monoclinic hafnium oxide, silicon–tungsten complex (SiHf–WHf), charge +1, spin 1/2, about C1 symmetry, nucleus: Hf with 7 O at 2.04 to 2.25 Å, 3.42 Å from the atom with the most spin; PBEsol on HSE06 geometries (remark: hardly checked against measurements for such a metal; the isotropic part lacks core polarization); isotropic ¹⁷⁷Hf hyperfine coupling a 17.7 MHz; axial ¹⁷⁷Hf hyperfine coupling b (A∥ = a + 2b) 0.51 MHz